First-principles data

Calculations on PtSn4-type IrSn4 with r2SCAN yield a N(E) within ~0.4 eV of EF of 0.344 states/eV per atom. With r2SCAN, we obtain for ordered Mg0.5Zn0.5PbBi2 in P4/mmm (2/2 SL) (remark: doubtful: it includes the strain energy of another functional's geometry) a heat of formation of 0.12 eV/atom. Calculations on NaCdInS3 in Cm with PET-OMat-S (machine-learned potential) yield a heat of formation of -0.78 eV/atom. Calculations on ordered HgSn0.5Ge0.5AsP in P-4 (2/2 SL) with vdW-DF2 (remark: doubtful: it includes the strain energy of another functional's geometry) yield a heat of formation of 0.17 eV/atom. Calculations on Ta3FeNi in Cmme (2 + 2 superlattice) with HSE06 (remark: doubtful: it includes the strain energy of another functional's geometry) yield a heat of formation of -0.02 eV/atom. Calculations on Mg3ZnSe2S2 in Cmm2 (1 + 1 superlattice) with PBEsol yield a mean atomic volume of 23.4 Å³ per atom. Calculations on ordered Hf0.5Zr0.5TaGe in I4mm with LDA yield a N(E) within ~0.4 eV of EF of 0.501 states/eV per atom. Calculations on Fe3Pt in Pmmn with PBEsol+DMFT yield a calculated E_gap of 0.00 eV. With LDA, we obtain for AgScS2 in I-42d a calculated E_gap of 1.72 eV. Calculations on Pt2Mo-type MoNi2 with LDA yield a N(E) within ~0.4 eV of EF of 0.714 states/eV per atom. Calculations on ZnCd5SeSTe4 in P3m1 (1/1 SL) with PET-OMat-S+D3(BJ) (machine-learned potential) yield a mean atomic volume of 30.9 Å³ per atom. Calculations on ordered Mg0.5Cd0.5Te in Pmmm (3/3 SL) with MACE-MPA-0 (machine-learned potential) yield a mean atomic volume of 28.0 Å³ per atom. Calculations on FeMoCoPt in P4/nmm (1/1 SL) with BEEF-vdW yield a calculated E_gap of 0.00 eV. Calculations on ordered Hf1.5Zr1.5Ru2Ir in Pmma (2/2 SL) with HSE06 yield a mean atomic volume of 17.2 Å³ per atom. With SevenNet-l3i5 (machine-learned potential), we obtain for ErVS4 in I41/amd an elastic stiffness c44 of 6.75 GPa, a highest Γ-point phonon frequency of the simulation cell of 495.8 1/cm, a ν (Hill average) of 0.403, a longitudinal wave speed cL in a polycrystal of 4.535 km/s, a speed of sound (shear waves, polycrystal) of 1.828 km/s and a Debye temperature from elastic constants of 213.3 K. With PBEsol, we obtain for zirconium disilicide in Cmcm a N(E) within ~0.4 eV of EF of 0.267 states/eV per atom. Calculations on Ir3Co in I4/mmm with AM05 yield a N(E) within ~0.4 eV of EF of 1.187 states/eV per atom, a spin polarization near the Fermi level of -2.49 % and a maximum spin magnetic moment on a single atom of 1.012 μ_B. With HSE06, we obtain for Li3AgH4S4 in P2 an average distance from S to the nearest atom of 1.343 angstrom. Calculations on Zr2Mn2GaGeC2 in P-6m2 (1/1 SL) with PBEsol yield a heat of formation of -0.41 eV/atom. With MS2, we obtain for Mg2YAg in F-43m a N(E) within ~0.4 eV of EF of 0.600 states/eV per atom. With LDA, we obtain for Ga3P2As in I-4m2 (remark: doubtful: it includes the strain energy of another functional's geometry) a heat of formation of -0.35 eV/atom. With PBEsol, we obtain for ordered Zn0.5Cd0.5Se0.25Te0.75 in R3m (4/4 SL) a median ħω of optical transitions of 4.166 eV. Calculations on CV2 in P-3m1 with HSE06 yield a calculated E_gap of 0.00 eV. In experiments on VC0.5 (alloy, orthorhombic, Pbcn), the band gap is 0 eV (a metal, no gap). Calculations on WBC in P2/m (1/1 SL) with HISS yield a mean atomic volume of 8.8 Å³ per atom.